Computed values

cleavage of bromine from surface-bound SiBr3CH3, with SiBr2CH3 and Br both staying adsorbed, on Mo3Si(110) terminated by silicon | r2SCAN+rVV10//rev-vdW-DF2 (remark: not checked against measurements; an adsorbed state has a lower form, perhaps behind a barrier) | reaction energy (each species adsorbed separately) -1.17 eV
elementary step C2H4_ad → 2 CH2_ad on Si-terminated NbSi2(10-12) | RPBE//rev-vdW-DF2 (remark: not checked against measurements) | reaction energy (each species adsorbed separately) -0.13 eV